Calculations on orthorhombic Ni1 P1 Sr2 in Amm2, no. 38 with r²SCAN yield a cell volume per atom of 25.4 A^3/atom.
Calculations on tetragonal As2 Ca1 Cs2 Zn1 in P-4m2, no. 115 with PET-OMat-S (machine-learned potential) yield a cell volume per atom of 33.5 A^3/atom.
With r²SCAN, we obtain for Pb3Sn2S4Se in R3m (+1.6% biaxial strain in the (0001) plane) (remark: doubtful) an average nearest-neighbour interatomic distance of 2.967 angstrom.
Calculations on rhombohedral Cd2 Hg2 Mg1 Se5 in R3m, no. 160 with LDA yield a theoretical VBM–CBM gap of 0.00 eV.
Calculations on hexagonal Sn1 Ti2 in P63/mmc, no. 194 (+3% (0001) biaxial strain) with PBEsol yield a lowest zone-center optical phonon frequency (negative if imaginary) of 82.72 cm-1.
With r2SCAN+D3(BJ), we obtain for Ba4Sr2ZrO8 in I4/mmm a cell volume per atom of 19.6 A^3/atom.
Calculations on orthorhombic Au3 Si1 in Pmmm, no. 47 with PBEsol yield a ΔHf of 0.06 eV/atom.
Calculations on In2B2P3Sb in R3m with LDA yield a ΔHf of 0.13 eV/atom.
With HSE06, we obtain for tetragonal Mo1 Pd3 in I4/mmm, no. 139 a compression modulus of 235 GPa.
With LDA, we obtain for monoclinic Cl2 Cs1 Hf1 I4 Rb1 in Cm, no. 8 (remark: doubtful) an average electron effective mass of 0.93 m0.
With PBEsol, we obtain for orthorhombic Au1 Ca1 Rb1 S2 in Cmme, no. 67 a lowest zone-center optical phonon frequency (negative if imaginary) of -34.62 cm-1, an orientationally averaged electronic relative permittivity εr,∞ of 4.447 and an isotropically averaged refractive index n(λ → ∞) of 2.109.
Calculations on cubic Au1 Ba1 Sb1 Sr1 in F-43m, no. 216 with PBEsol yield a theoretical VBM–CBM gap of 0.52 eV.
Calculations on monoclinic Hf2 S1 Se5 Ti1 in Cm, no. 8 (at 6 GPa) with SCAN+rVV10 yield a density of electronic states g(E) within roughly 0.2 eV on either side of the Fermi level of 0.109 states/eV per atom.
With HSE06, we obtain for cubic Cu1 Pd2 Zn1 in Fm-3m, no. 225 (+0.8% (110) biaxial strain) a lowest zone-center optical phonon frequency (negative if imaginary) of 148.9 cm-1.
Calculations on tetragonal Al5 Rh4 Ru1 in P4/mmm, no. 123 with optB88-vdW yield a density of electronic states g(E) within roughly 0.2 eV on either side of the Fermi level of 0.230 states/eV per atom.
Calculations on tetragonal Ag1 Ga1 Mg2 Se4 in I-42m, no. 121 with r²SCAN yield a ΔHf of -1.00 eV/atom.